First-principles data

Formula; Symmetry; System; Method; Remark; Result
cubic yttria; #206; substitutional nickel impurity at the yttrium site, charge +1, on the Y site with 6 O at 2.28 Å, atom: O with 1 Ni at 1.99 Å and 3 Y at 2.33 to 2.36 Å, 2.0 Å from the defect; r2SCAN; -; "QTAIM atomic charge of O in the ground state -1.25 e; Δq_Bader(O) relative to the pristine bulk 0.22 e"
zircon (ZrSiO₄); -; pair made of a zirconium vacancy and a substitutional phosphorus impurity at the silicon site, charge -3; r2SCAN; -; "average net Bader charge of 2 oxygen atoms at a distance of 1.4 Å from the defect centre -1.47 e; average net Bader charge of 2 oxygen atoms at a distance of 2.5 Å from the defect centre -1.44 e; average net Bader charge of 2 oxygen atoms at a distance of 2.8 Å from the defect centre -1.48 e; average net Bader charge of 2 oxygen atoms at a distance of 2.9 Å from the defect centre -1.43 e; average net Bader charge of 2 oxygen atoms at a distance of 3.9 Å from the defect centre -1.45 e; average net Bader charge of 2 zirconium atoms at a distance of 4.3 Å from the defect centre 2.73 e"
adsorbate-free W (110) facet; -; O atom (bonded to S) of intact adsorbed MeSO3H, coverage 0.88 per nm²; r2SCAN on r2SCAN+rVV10 geometries; at best metastable, as a reacted form is lower; atoms-in-molecules (AIM) charge on O in the ground state -1.29 e
hydroxylated β-Ga2O3(010), with 5.8 terminal OH and 5.8 bridging OH per nm²; -; "surface O atom (bonded to 2 H and Ga; donating an H bond to Cl; 0.2 Å below the adsorbate-free surface's top heavy atom) beside reacted HCl (split into Cl (on Ga) and H (on O)), coverage 0.73 per nm²"; r2SCAN on r2SCAN+rVV10 geometries; other products may be lower; "atoms-in-molecules (AIM) charge on O in the ground state -1.31 e; Bader charge on core-ionised O, counting the hole's positive charge -1.07 e"
hydroxylated anatase TiO2(001), with 4.7 terminal OH per nm²; -; "surface O atom (bonded to 2 Ti, and to Mo of the adsorbate; 1.1 Å below the adsorbate-free surface's top heavy atom) beside the adsorbed product of the step O-H* + MoO2Cl2 → O-MoO2Cl* + HCl, coverage 0.78 per nm²"; r2SCAN on r2SCAN+rVV10 geometries; "the real surface's full reconstruction is left out; the product may have lower forms"; "atoms-in-molecules (AIM) charge on O in the ground state -1.09 e; Bader charge on core-ionised O, counting the hole's positive charge -0.72 e"
β-Si3N4(0001) with 6.0 NH2 and 6.0 NH per nm²; -; "O atom (in a molecule with no bond to the surface; bonded to H and C; donating an H bond to O) of intact adsorbed 2,2,6,6-tetramethyl-3,5-heptanedione (enol), coverage 0.67 per nm²"; r2SCAN on r2SCAN+rVV10 geometries; -; "atoms-in-molecules (AIM) charge on O in the ground state -1.24 e; Bader charge on core-ionised O, counting the hole's positive charge -0.73 e; adsorbate Bader electron gain in the core-hole state (overstates charge transfer) 0.06"
bare MgO(100) surface; -; "surface O atom (bonded to 5 Mg, and to Ti of the adsorbate; 0.2 Å above the adsorbate-free surface's top heavy atom) beside the adsorbed product of the step TiCl4 → TiCl3* + Cl*, coverage 0.71 per nm²"; r2SCAN on r2SCAN+rVV10 geometries; the product may have lower forms; "atoms-in-molecules (AIM) charge on O in the ground state -1.45 e; Bader charge on core-ionised O, counting the hole's positive charge -0.89 e"
m-hafnia; -; pair made of a substitutional titanium impurity at the hafnium site and a substitutional strontium impurity at the hafnium site, charge -2, atom: O with 1 Ti at 1.77 Å, 1 Hf at 2.12 Å and 1 Sr at 2.36 Å, 1.8 Å from the defect; r2SCAN; -; "QTAIM atomic charge of O in the ground state -1.18 e; Δq_Bader(O) relative to the pristine bulk 0.11 e"
m-zirconium dioxide; -; pair made of a substitutional gallium impurity at the zirconium site and a substitutional carbon impurity at the oxygen site, charge -3, on the O site with 4 Zr at 2.15 to 2.27 Å; r2SCAN; -; "Bader partial charge q on one oxygen atom lying 2.3 Å from the defect center -1.30 e; Bader partial charge q on one oxygen atom lying 2.5 Å from the defect center -1.32 e; average net Bader charge of 2 oxygen atoms at a distance of 2.6 Å from the defect centre -1.31 e; Bader partial charge q on one zirconium atom lying 2.7 Å from the defect center 2.50 e; Bader partial charge q on one zirconium atom lying 2.8 Å from the defect center 2.51 e; Bader partial charge q on one zirconium atom lying 2.9 Å from the defect center 2.52 e"
rhombohedral LAO; #167; pair made of a hydrogen interstitial and a substitutional magnesium impurity at the aluminum site, charge 0; r2SCAN; -; "Bader partial charge q on one oxygen atom lying 1.3 Å from the defect center -1.46 e; Bader partial charge q on one oxygen atom lying 1.6 Å from the defect center -1.50 e; Bader partial charge q on one oxygen atom lying 2.1 Å from the defect center -1.52 e; Bader partial charge q on one oxygen atom lying 2.2 Å from the defect center -1.52 e; Bader partial charge q on one oxygen atom lying 2.5 Å from the defect center -1.52 e; Bader partial charge q on one oxygen atom lying 2.7 Å from the defect center -1.52 e"
uncovered, distorted (100) face of TaN in its cubic phase; -; O atom (bonded to N, and to Ta of the surface) of intact adsorbed NO, coverage 0.65 per nm²; r2SCAN on r2SCAN+rVV10 geometries; "the thin slab distorts; the surface is metastable, as it has a lower form; a bond of the surface opens"; "atoms-in-molecules (AIM) charge on O in the ground state -0.75 e; Bader charge on core-ionised O, counting the hole's positive charge -0.50 e; adsorbate Bader electron gain in the core-hole state (overstates charge transfer) 0.72"
an extra O atom in amorphous Mo36Si18N46; -; in one cell, at the most stable site, with nearby atoms Si 1.65, Mo 2.03, Mo 2.08 Å away; r2SCAN; a learned potential made the glass; "O Bader charge -1.44 e; approximate partial molar volume of oxygen (per atom) 13.4 Å^3; Δμ_cell from adding O -0.09 Bohr magnetons; max. displacement u_max of the host atoms (reached by Mo) 0.64 angstrom"
hafnium silicate; #141; substitutional bismuth impurity at the hafnium site, charge +1; r2SCAN; -; "average net Bader charge of 4 oxygen atoms at a distance of 2.1 Å from the defect centre -1.38 e; average net Bader charge of 4 oxygen atoms at a distance of 2.3 Å from the defect centre -1.42 e; average net Bader charge of 2 silicon atoms at a distance of 3.0 Å from the defect centre 3.19 e; average net Bader charge of 4 silicon atoms at a distance of 3.6 Å from the defect centre 3.19 e; Bader partial charge q on one hafnium atom lying 3.7 Å from the defect center 2.74 e"
adsorbate-free Cu (111) facet; -; "O atom (bonded to C and Si; one of 2 alike) of intact adsorbed Si(OMe)4, coverage 1.14 per nm²"; r2SCAN on r2SCAN+rVV10 geometries; the hole is probably overscreened in this small cell; "Bader charge on core-ionised O, counting the hole's positive charge -0.79 e; adsorbate Bader electron gain in the core-hole state (overstates charge transfer) 0.39"
α-cristobalite SiO2(101) with 4.9 single silanols per nm²; -; "O atom (in Cl3HMoO2; bonded to O and Mo) of the adsorbed product of the step O-MoCl4* + H2O2 → O-MoCl3(OOH)* + HCl (earlier: MoCl5 binds at O-H and loses Cl as HCl), coverage 0.61 per nm²"; r2SCAN on r2SCAN+rVV10 geometries; "the product may have lower forms; less sure, as electrons probably drifted into a level that the hole pulls down"; "Bader charge on core-ionised O, counting the hole's positive charge -0.24 e; adsorbate Bader electron gain in the core-hole state (overstates charge transfer) 0.24"
ordered Hf₀.₅Zr₀.₅O₂; #7; pair made of a substitutional scandium impurity at the hafnium site and a substitutional nitrogen impurity at the oxygen site, polar orthorhombic phase, Hf and Zr in alternate (001) planes, charge 0, on the O site with 2 Hf at 2.04 to 2.13 Å and 1 Zr at 2.17 Å, atom: O with 1 N at 1.52 Å, 1 Sc at 2.02 Å and 1 Zr at 2.13 Å, 1.5 Å from the defect; r2SCAN; -; "QTAIM atomic charge of O in the ground state -0.93 e; Δq_Bader(O) relative to the pristine bulk 0.39 e"
OH/H-terminated AlN(101̄0) (one OH on each top-layer Al, one H on each top-layer N); -; "surface O atom (bonded to H and Al, and to Mo of the adsorbate; donating an H bond to O; level with the adsorbate-free surface's top heavy atom; one of 2 alike) beside intact adsorbed MoO2Cl2, coverage 1.08 per nm²"; r2SCAN on r2SCAN+rVV10 geometries; the surface is metastable, as it has a lower form; "atoms-in-molecules (AIM) charge on O in the ground state -1.47 e; Bader charge on core-ionised O, counting the hole's positive charge -0.89 e"
Mo(110)/a-Al₂O₃/Mo(110) MIM structure with 6.2 added oxygen atoms per nm²; -; "O atom (bonded to 3 Al at 1.76 to 1.94 Å; 2.7 Å from the defect's centre; 3.6 Å into the amorphous Al2O3 from the electrode's outer plane) at interstitial Cl (2.2 Å into the amorphous Al2O3 from the electrode's outer plane) in a stack"; r2SCAN; "one small model of the interface; the stack has a lower, rebuilt form; includes a wider rearrangement of the stack"; "oxygen net charge from Bader partitioning of the ground-state density -1.72 e; core-hole-induced increase in on-site electron occupation for bands within about 1 eV of EF 0.00"
hydroxylated hexagonal La₂O₃(0001) with a surface OH concentration of 10.0 × 10¹⁴ cm⁻²; -; "surface O atom (bonded to 2 H and La; donating an H bond to O; 0.7 Å above the adsorbate-free surface's top heavy atom) beside reacted SiHCl3 (split into Cl2HSi (on O) and Cl (on La)), coverage 0.83 per nm²"; r2SCAN on r2SCAN+rVV10 geometries; "one of several forms of this termination; the surface is metastable, as it has a lower form; other products may be lower"; atoms-in-molecules (AIM) charge on O in the ground state -1.33 e
dimerized Si(100) (2×1) with a monolayer of F, one on each dimer atom; -; "O atom (in C2H5O; bonded to C, and to Si of the surface) of reacted Si(OEt)4 (split into C6H15FO3Si (with F from the slab, with no bond to the surface) and C2H5O (on Si)), coverage 0.85 per nm²"; r2SCAN on r2SCAN+rVV10 geometries; other products may be lower; "atoms-in-molecules (AIM) charge on O in the ground state -1.39 e; Bader charge on core-ionised O, counting the hole's positive charge -0.82 e; adsorbate Bader electron gain in the core-hole state (overstates charge transfer) 0.21"